| Crystal | System | Theory | Remark | Result |
|---|---|---|---|---|
| N at a subsurface interstitial site of Rh(111) | 1.8 nitrogen atoms per nm², in the most stable of the sites lying up to 2.15 Å under the surface | BEEF-vdW on rescaled rev-vdW-DF2 geometries | the same calculation in rev-vdW-DF2 missed its lab check on pure metals | energy change on absorbing one nitrogen atom from NH3 gas, leaving 3/2 H2 in the gas phase (negative if energy is released) 1.84 eV; E − E(N on surface) 1.29 eV |
| interstitial hydrogen just below the silicon-terminated (111) surface of NiSi2 | 2.0 hydrogen atoms per nm², in the most stable of the sites lying up to 2.58 Å under the surface | rev-vdW-DF2 | this method missed its lab check on pure metals | absorption energy per H atom with respect to H2 gas (negative when exothermic) 1.10 eV; E − E(H on surface) 1.40 eV |
| subsurface interstitial C under the Al/Co-terminated CoAl(110) surface | 1.5 C atoms/nm², most stable site 2.15 to 4.3 Å deep | rev-vdW-DF2 | this method missed its lab check on pure metals; a whole plane shifted sideways, so it may depend on the slab's size | energy change on absorbing C from CH4(g) and releasing 2 H2(g) (negative if energetically favourable) 3.80 eV; E − E(C on surface) 2.21 eV |
| subsurface interstitial N under the Ir(111) surface | 1.7 N atoms/nm², most stable site up to 2.15 Å deep | RPBE on rescaled rev-vdW-DF2 geometries | the same calculation in rev-vdW-DF2 missed its lab check on pure metals | energy change on absorbing one nitrogen atom from NH3 gas, leaving 3/2 H2 in the gas phase (negative if energy is released) 2.90 eV; E − E(N on surface) 2.00 eV |